DFT results

m-lithium zirconium oxide | AMSET (on r2SCAN's bands) | electron mobility in the photodiode 35.7 cm² V⁻¹ s⁻¹ | hole mobility in the photodiode 6.8 cm² V⁻¹ s⁻¹
Cu3VS4 (copper vanadium sulfide) (P-43m, no. 215) | r2SCAN meta-GGA | lattice contribution to the thermal conductivity at 300 K, maximized over direction (Boltzmann equation, r2SCAN functional) 8.62 W/m-K
Al2S2Se (I41md, no. 109) | r2SCAN meta-GGA | electronic contribution to the dielectric constant 4.41
MgAl2Se4 (magnesium aluminum selenide) (R-3m, no. 166) | r2SCAN+rVV10 | E_f -1.13 eV/atom
Gd3CdAlS7 (gadolinium cadmium aluminum sulfide) (P63, no. 173), temperature: 300 | Boltzmann equation in the hybrid HSE06 | average fractional linewidth Γ/ω at T = 300 K from the HSE06 phonon BTE 2.75 % | off-diagonal fraction κ_OD/κ_L at 300 K from phonon Boltzmann transport at the HSE06 level 17.45 %
ilmenite-type magnesium metastannate (R-3, no. 148) | AMSET (on r2SCAN's bands) | electron mobility in the photodiode 226.8 cm² V⁻¹ s⁻¹ | hole mobility in the photodiode 8.8 cm² V⁻¹ s⁻¹
Bi2MgTe4 (bismuth magnesium telluride) (R-3m, no. 166) | rev-vdW-DF2 | D_calc 6.94 g cm⁻³ | ΔE vs. competing phases 4 meV atom⁻¹
Br2GeNd2 (P-3m1, no. 164) | HSE06 hybrid DFT (remark: 4f levels left out) | calculated VBM–CBM gap 0.42 eV